Simulation summary

| Compound | Symmetry | Case | Functional | Result |
|---|---|---|---|---|
| SrPbTe2 | No. 166 | - | DFT-PBE | volume 37 Å³/atom |
| TaPbSe2 | No. 187 | - | rev-vdW-DF2 | lowest optical phonon at the zone centre (negative if imaginary) 21.63 cm⁻¹ |
| InAs | - | biaxially strained by +2.4% in the (111) plane | r²SCAN+D3(BJ) | energy relative to the unstrained cell 11.59 meV/atom; mean in-plane stress, positive in tension 2.708 GPa |
| VCrH | No. 8 | biaxially strained by +1.5% in the (001) plane | WC | computed band gap 0.0 eV |